* ZnCdTe$_{2}$ (space group I$\bar{4}$2d, no. 122), start: r²SCAN: GW (G0W0@r²SCAN) calculated band gap 2.08 eV
* GeSiH3 (space group C2/m): HSE06 calculated band gap 3.21 eV
* NaLaFe6Pt2Sb24 (space group R-3): DD-r²SCANH with spin-orbit coupling calculated band gap 0.66 eV
* Sn$_{2}$CuIr$_{2}$Zr$_{2}$Li (space group R3m, no. 160): r²SCAN+rVV10 calculated band gap 0.61 eV